Simulation summary

With DFT (r2SCAN), we obtain for TiTc₂ (space group I4/mmm, no. 139) a formation energy per atom of -0.4 eV/atom. With DFT (r2SCAN), we obtain for a Cu₂ZnSnTe₂Se₂(111) slab (space group P1, no. 1) (remark: may be polar) a surface formation energy of 0.4 J m-2. With DFT (r2SCAN), we obtain for LaBiO₃ (space group R3c, no. 161) a maximum longitudinal piezoelectric stress coefficient of 2.54 C m⁻², a piezoelectric charge coefficient d_33 along the direction of its maximum of 84.4 pC/N, a g_33,max of 186.2 mV m/N, a largest shear piezoelectric strain constant of 157.1 pC/N, a d_h of 21.7 pC/N and a highest piezoelectric coupling k² for thickness-longitudinal vibration of 31.2 %. With r2SCAN+rVV10, against HSE06's band edges, we obtain for a H interstitial defect (Hᵢ) in PbZrO₄ (space group I4₁/a, no. 88) a deepest defect level measured from the nearest band edge of 0.31 eV, an E_C − E_D of 0.31 eV, an energy of the defect's acceptor level (E_VBM = 0) of 2.72 eV and a formation energy of H_i⁺ at the VBM of -1.74 eV. With DFT (r2SCAN), we obtain for Cd₅Se₄S (space group I-4m2, no. 119) a shear elastic modulus of 16 GPa and a Young's modulus of 43 GPa. With HSEsol, we obtain for Hg₂₇NS₂₆ (space group F-43m, no. 216) a volume per atom of 25 Å³/atom. With DFT (r2SCAN), we obtain for Cu₂ZnGeTe₂S₂ (space group P1, no. 1) a formation energy per atom of -0.4 eV/atom. Calculations on a H interstitial defect (Hᵢ) in Mg₂ZnP₂ (space group P3m1, no. 156) with r2SCAN, against HSE06's band edges yield an E_C − E_D of 0.50 eV, a deepest defect level measured from the nearest band edge of 0.50 eV, an energy of the defect's acceptor level (E_VBM = 0) of 1.15 eV and a formation energy of H_i⁺ at the VBM of 0.66 eV. With DFT (r2SCAN), we obtain for Hf₃Al₂N (space group P4₁32, no. 213) a lowest energy change on exchanging the positions of two dissimilar atoms of 2.41 eV. With DFT (r2SCAN), we obtain for a GdZn(110) slab (space group Pm-3m, no. 221) (remark: on (110), next to Gd and Zn) a r2SCAN dissociative adsorption energy of CH₄ (adjacent fragments) of -0.37 eV. With DFT (r2SCAN), we obtain for La₂WN₃ (space group C2/m, no. 12) a volume per atom of 16 Å³/atom. With r2SCAN+U, at the ground state's structure, we obtain for La2Si3O9 (space group P-1) an estimated depth of the Ce³⁺ 5d level below the conduction band edge of 0.70 eV. With DFT (r2SCAN), we obtain for a GaAl₃(221) slab (space group Pm-3m, no. 221) a surface formation energy of 0.8 J m-2. With DFT (r2SCAN), we obtain for YHfB₄ (space group Pmmm, no. 47) a formation energy per atom of -0.8 eV/atom. Calculations on Ga₃AlN₄ (space group Cm, no. 8) with DFT (r2SCAN) yield a D_calc of 5.45 g/cm^3, a formation energy with respect to competing phases of 4 meV/atom and a cohesive energy of the solid of 4.80 eV/atom. With r2SCAN+rVV10, we obtain for a BiSbO₄(10-1) slab (space group P2₁/c, no. 14) a surface formation energy of 0.8 J m-2. With DFT (r2SCAN), we obtain for Pt₁₅CuSi₈ (space group I-4m2, no. 119) a bulk elastic modulus of 219 GPa. Calculations on Nb2WSe2S4 (space group Cm) with rev-vdW-DF2 yield a formation energy per atom of -0.9 eV/atom. With DFT (r2SCAN), we obtain for ZrTa3C4 (space group Pm-3m) a bulk elastic modulus of 311 GPa. Calculations on Rb₂S₃ (space group Cmc2₁, no. 36) with evGW0 from r2SCAN yield a minimum direct band gap (evGW0) of 3.74 eV. With r2SCAN+rVV10, we obtain for orthorhombic PtGe a shear elastic modulus of 66 GPa and a Young's modulus of 175 GPa. Calculations on NiPtAl2 (space group P4/mmm) with DFT (r2SCAN) yield a volume per atom of 13 Å³/atom. With DFT (r2SCAN), we obtain for AgSi₁₅C₁₆ (space group Cm, no. 8) a D_calc of 3.52 g/cm^3, a formation energy with respect to competing phases of 197 meV/atom and a cohesive energy of the solid of 6.17 eV/atom. Calculations on a C40 TaSi₂(11-21) slab (space group P6₄22, no. 181) with the study of adsorption in HSE06 (starting from r2SCAN's structures) yield a ΔE_H* (HSE06) of -0.315 eV.